First-principles data

Task: estimate the Boltzmann equation in PET-OMat, on a structure that the potential relaxed and DFT didn't result for monoclinic WMgCaBaN4 (space group No. 14) (temperature: 300).
Answer: MLIP-BTE fraction of phonon thermal conductivity arising from intermode tunneling at 300 K 19.55 %, proportion of heat-carrying phonon scattering due to 4-phonon interactions at 300 K (Peierls-Boltzmann equation, machine-learning force field) 15.6 %, phonon MFP at 50% of cumulative κL at 300 K from the Boltzmann transport equation with an MLIP 10.8 nm, κ_lat (a axis, 300 K, MLIP-BTE) 1.33 W/(m·K), phononic thermal conductivity κph parallel to the crystallographic b axis at 300 K from the BTE with a machine learning potential (MLP) 2.40 W/(m·K) and lattice thermal conductivity κL in the c direction at 300 K from the phonon BTE with a machine learning interatomic potential 1.87 W/(m·K)

Task: estimate the Boltzmann equation in PET-OMat, on a structure that the potential relaxed and DFT didn't result for Lu3Ni2Sb3O14 (space group C2) (temperature: 300).
Answer: MLIP-BTE fraction of phonon thermal conductivity arising from intermode tunneling at 300 K 46.96 %, proportion of heat-carrying phonon scattering due to 4-phonon interactions at 300 K (Peierls-Boltzmann equation, machine-learning force field) 11.8 %, phonon MFP at 50% of cumulative κL at 300 K from the Boltzmann transport equation with an MLIP 7.3 nm, κ_lat (a axis, 300 K, MLIP-BTE) 1.57 W/(m·K), phononic thermal conductivity κph parallel to the crystallographic b axis at 300 K from the BTE with a machine learning potential (MLP) 1.33 W/(m·K) and lattice thermal conductivity κL in the c direction at 300 K from the phonon BTE with a machine learning interatomic potential 1.50 W/(m·K)